a-SiO2 surface at a coverage of 4.1 OH/nm², band of the O-H stretch of OH bonded to Si (2 modes per cell) at the reacting site before the step O-H* + SiCl4 → O-SiCl3* + HCl, A_cell = 1.5 nm² by PBEsol (remark: such values missed their lab check in r2SCAN+rVV10; one small patch, and a learned potential made the glass) → harmonic vibrational frequency (intensity-weighted average) 3742 1/cm
elemental silicon-I, H–C defect pair (H_i–C_Si), charge 0, C3v symmetry, local vibrational mode: the 2nd highest of 4, a bend or wag of H across its bond to C, 2-fold degenerate by r2SCAN → harmonic frequency ω 947 1/cm, harmonic wavenumber for a supercell of 64 lattice sites with single-k-point sampling 952 1/cm, harmonic frequency with ¹³C substituted for ¹²C at the defect C atom 944 1/cm